First-principles data

At the r2SCAN on HSE06 geometries level, N on O's site next to N on O's site in rutile SnO2 [P42/mnm] (charge -1, spin 1/2, about Cs symmetry, nucleus: Sn with 1 N at 2.01 Å and 5 O at 2.09 to 2.10 Å, 3.57 Å from the atom with the most spin) shows an atomic spin population (Voronoi partitioning) of -0.002 electrons.

According to DD-PBE0 on HSE06 geometries, magnesium replacing hafnium complexed with tungsten replacing hafnium in monoclinic HfO$_2$ [#14] (charge -2, spin 1, about C1 symmetry, nucleus: Hf with 7 O at 2.04 to 2.24 Å, 3.42 Å from the atom with the most spin) has an atomic spin population (Voronoi partitioning) of 0.003 electrons.

At the PBEsol on HSE06 geometries level, tin replacing silicon complexed with a lithium interstitial defect in low quartz (SiO$_2$) (charge 0, spin 1/2, about C1 symmetry, nucleus: Sn with 4 O at 1.96 to 2.11 Å, part of the defect and with the most spin) shows an atomic spin population (Voronoi partitioning) of 0.428 electrons.

At the r2SCAN on HSE06 geometries level, interstitial Si in 4H-SiC [P63mc] (4H polytype, charge +1, spin 1/2, about C1 symmetry, nucleus: Si with 4 C at 1.82 to 2.03 Å and 1 Si at 2.35 Å, 3.43 Å from the atom with the most spin) (remark: this charge is never the stable one; probably depends on the cell's size; sensitive to the k-mesh) shows an atomic spin population (Voronoi partitioning) of 0.068 electrons.

According to PBEsol on HSE06 geometries, boron replacing silicon complexed with a fluorine interstitial defect in zinc-blende Si$_{0.5}$Ge$_{0.5}$ [#216] (an ordered alloy, charge -1, spin 1/2, about C3v symmetry, nucleus: F with 1 B at 1.43 Å, part of the defect, 2.2 Å from the atom with the most spin) (remark: this charge is never the stable one; probably depends on the cell's size) has an atomic spin population (Voronoi partitioning) of 0.025 electrons.

According to r2SCAN on HSE06 geometries, tellurium replacing oxygen in monoclinic ZrO$_2$ [#14] (charge -1, spin 1/2, on the O site with 3 Zr at a mean 2.09 Å, about C1 symmetry, nucleus: Zr with 7 O at 2.04 to 2.30 Å, 3.07 Å from the atom with the most spin) has an atomic spin population (Voronoi partitioning) of 0.174 electrons.

At the DD-PBE0 on HSE06 geometries level, titanium replacing lanthanum in A-La$_2$O$_3$ (charge 0, spin 1/2, about Cs symmetry, nucleus: Ti with 4 O at 1.91 to 2.03 Å, part of the defect and with the most spin) shows an atomic spin population (Voronoi partitioning) of 0.900 electrons.

At the r2SCAN on HSE06 geometries level, Au on Si's site next to interstitial Mn in diamond cubic Si [Fd-3m] (charge +1, spin 3/2, about C3v symmetry, nucleus: Si with 4 Si at 2.34 to 2.35 Å, 4.84 Å from the atom with the most spin, mean of 3 alike) (remark: may be spin-contaminated; sensitive to the k-mesh) shows an atomic spin population (Voronoi partitioning) of 0.017 electrons.